Calculated properties

r²SCAN gives an excess hydrogen atom in a-Ta4N (in one cell, at the highest saddle of the easiest endless path, with nearby atoms Ta 1.83, Ta 1.92, Ta 1.95 Å away) (remark: a learned potential made the glass) an imaginary vibrational wavenumber of the hydrogen atom in a frozen host matrix, lowest of three modes of 452 cm⁻¹, a second-highest of the three vibrational frequencies of H in the frozen host of 1252 cm⁻¹ and a highest of the three local vibrational mode (LVM) frequencies of H in the frozen host of 1891 cm⁻¹.